Simulation summary

- PtPb2 in I4/mcm, no. 140, Bi at the Pb position (Bi_Pb), 1 in 16: r2SCAN lattice constant a 7.013 Å, lattice constant c 5.829 Å, mean distance from the doped site to its 15 nearest neighbours 3.445 Å, change in volume per atom 0.171 %
- Sc4Ag2HgAl in C2/m, no. 12: HSE06 volume 20.5 Å³ per atom